First-principles data

Calculations on Na2LaBiO4 (P2/m) with r2SCAN shifted to the HSE06 gap + SOC yield a RI (589 nm, ⊥ bc plane) of 2.13, a refractive index at 589 nm for light polarized along b of 2.32 and a RI at 589 nm (along c) of 2.33.
With r2SCAN meta-GGA, we obtain for ScB2C2 (Pbam) a bulk modulus of 199 GPa.
With HSE06 hybrid DFT, we obtain for Ag3KF4 (Pm-3n) a theoretical band gap E_g of 1.94 eV.
Calculations on Ga3NiCa3Ge2 (P-62m) with r2SCAN meta-GGA yield a (ρλ)_max (worst transport axis) of 30.6 ×10⁻¹⁶ Ω m².